Within SevenNet-0 (machine-learned potential), GdPtBi in P4_2/mmc, #131 is found to have a bulk modulus of 91 GPa.
CaAl2ZrO6 in R32, #155 was studied in DFT-PBEsol, where its effective mass of electrons equals 1.79 m_0.
Within PET-OMAD-S (machine-learned potential), ZnAl in R-3m, #166 (ε_biax = +3% in the (0001) plane) is found to have a strain-induced change in total energy of 3.641 meV per atom and a mean biaxial stress (tension positive) of 1.360 GPa.
GeBiSb3S7 in P3m1, #156 was studied in HSE06@PBE, where its computed E_gap equals 0.77 eV.